Simulation summary

PET-OMAD-S (machine-learned potential) predicts that Nb$_5$IrRh$_4$ (P4/mmm, No. 123) has an E$_f$ of -0.44 eV atom⁻¹. r2SCAN+D3(BJ) gives Nb3Ru5B2 (P4/mbm) a D(E) averaged from about 0.4 eV below to about 0.4 eV above E$_F$ of 0.252 states/eV per atom. DFT (PBEsol) gives $\mathrm{V_{W}}^{×}$ (next to 6 Te) in W$_3$Se$_2$Te$_4$ (P$\bar{6}$m2, No. 187) (36-atom cell, μ$_i$ = μ$_i$(pure element)) (remark: doubtful: it includes the strain energy of another functional's geometry) a defect formation energy of 1.81 eV. SevenNet-l3i5 (machine-learned potential) gives Y$_2$SiS (I4$_1$/amd, No. 141) a bulk modulus B$_0$ of 74 GPa. DFT (r2SCAN) gives Bi substituting for Sb in Sc6SbS4 (P21/m) (1 in 4) a lattice constant a of 3.776 Å, a unit-cell parameter b of 18.71 Å, a lattice parameter c of 6.344 Å, a ⟨d$_{NN}$⟩ (dopant site, 8-fold coordination) of 3.081 Å and a relative change in mean atomic volume of 0.439 %. DFT (PBEsol) gives $\mathrm{Ca_{Bi}}^{×}$ (site 2 of 2) in CaBi$_2$RuO$_6$ (R3, No. 146) (30 atoms per supercell) a D(E) averaged from about 0.4 eV below to about 0.4 eV above E$_F$ of 0.345 states/eV per atom, a spin polarization around the Fermi energy of -67.07 %, a total magnetic moment per cell of 7 μB and a largest local spin magnetic moment μ$_{spin}$ of 1.352 μB. DFT (r2SCAN) gives TiMo$_2$CrC$_4$ (Pmm2, No. 25) a net magnetic moment μ of 0.13 μB per atom. DFT (PBEsol) gives Au substituting for Pt (site 2 of 3) in TaRh6Pt5 (Cmmm) (1 in 15) a substitution energy E$_{sub}$ of 0.83 eV. MS-PBEl gives $\mathrm{Ti_{Ta}}^{×}$ in TiTa$_2$NbMo$_4$ (R$\bar{3}$m, No. 166) (32-atom cell, μ$_i$ = μ$_i$(pure element)) (remark: doubtful: it includes the strain energy of another functional's geometry) a defect formation energy of 0.41 eV. hybrid DFT (HSE06) predicts that $\mathrm{V_{O}}^{×}$ (next to 4 Zn) in MgZn$_5$O$_6$ (P2, No. 3) (24 atoms per supercell) has a calculated max. energy gap near E$_F$ of 2.727 eV and a calculated E$_{gap}$ (HOMO-LUMO) of 2.727 eV. DFT (r2SCAN) predicts that the (111) surface of vacancy-ordered double perovskite K2TiCl6 (Fm-3m) (22.5 Å film) has an ionisation energy of 7.06 eV. N12 gives $\mathrm{In_{Ga}}^{×}$ in In$_3$GaN$_2$As$_2$ (Cm, No. 8) (48-atom cell, μ$_i$ = μ$_i$(pure element)) (remark: doubtful: it includes the strain energy of another functional's geometry) a defect formation energy of 0.68 eV. AM05 gives a nanosheet of CrCl$_3$ an in-plane ⟨Y$_{2D}$⟩ of 34.87 N/m and a largest local spin magnetic moment μ$_{spin}$ of 2.950 μB. optB88-vdW predicts that $\mathrm{V_{O}}^{×}$ (next to 1 As) in BaBAsO$_5$ (P3$_1$21, No. 152) (24-atom cell, μ$_i$ = μ$_i$(pure element)) (remark: doubtful: it includes the strain energy of another functional's geometry) has a defect formation energy of 1.97 eV. hybrid DFT (HSE06) predicts that Ni substituting for Nb (7-fold site) in Nb5Se4 (I4/m) (1 in 15) has a D(E) averaged from about 0.4 eV below to about 0.4 eV above E$_F$ of 0.355 states/eV per atom. DFT (LDA) predicts that a (010)-oriented SrS$_3$ surface (Aea2, No. 41) (12.1 Å slab) has a CBM depth below vacuum of 3.87 eV.